{"formula": "Y₃Ga₂Ge₂ (yttrium gallium germanide)", "sg": "#12", "xc": "HSE06", "N(E) within ~0.4 eV of EF [states/eV per atom]": 0.414, "G_Hill [GPa]": 53.36, "Hill-averaged Young's modulus [GPa]": 130.7, "Poisson's ratio νH in the Hill approximation": 0.225, "aggregate compressional wave velocity VP [km s⁻¹]": 5.044, "polycrystalline transverse sound velocity [km s⁻¹]": 3.006}
{"formula": "W6Ag", "sg": "R-3", "xc": "PET-OMAD-S (machine-learned potential)", "G_Hill [GPa]": 96.11, "Hill-averaged Young's modulus [GPa]": 258.3, "stiffness matrix element C11 [GPa]": 416.9, "stiffness matrix element C12 [GPa]": 218.4, "stiffness matrix element C13 [GPa]": 187.7, "stiffness matrix element C33 [GPa]": 462.1}
{"formula": "ordered In₀.₆₂₅Ga₀.₃₇₅Te", "sg": "#139", "case": "neutral antisite Ga on the Te sublattice (next to 1 Ga and 5 In), 32-atom host supercell, chemical potentials taken from the elemental phases", "xc": "r2SCAN+D3(BJ)", "remark": "doubtful: it includes the strain energy of another functional's geometry", "defect formation enthalpy ΔHf [eV]": 1.15}
{"formula": "La₅SnTe₄ (lanthanum tin telluride)", "sg": "#87", "case": "(110) surface, 14.4 Å thick film", "xc": "LDA", "remark": "doubtful: it includes the strain energy of another functional's geometry", "γ_surf [J m-2]": 0.71}